First-principles data

crystal & system & functional & remark & min E$_{seg}$ vs. substitutional solute in bulk Mo (E$_{seg}$ < 0: segregation favored) [eV] \\
\hline
bcc Mo Σ5 (210)[001] symmetrical tilt grain boundary with Re impurity & Γ = 1/0.89 atoms/nm² & RPBE & the same calculation in r2SCAN missed its lab check & -0.29 \\